Calculated properties

low-density amorphous InGaZnO4 (4.75 g/cm³), O atom (bonded to 1 In and 2 Ga; 2.93 Å from the defect) at an O vacancy holding one H (charge -1; as H on metal; the missing O was bonded to 2 In and 1 Zn; nearest metals In at 2.1 Å, In at 2.1 Å, Zn at 2.2 Å, Zn at 2.7 Å and Zn at 3.6 Å); DFT-r2SCAN (remark: such values missed their lab check; a learned potential made the glass; metals trap two of the electrons, and in HSE06 such forms are almost never as stable as charge +1); ¹⁷O quadrupole coupling constant (C_Q) 5.05 MHz; electric field gradient asymmetry parameter 0.32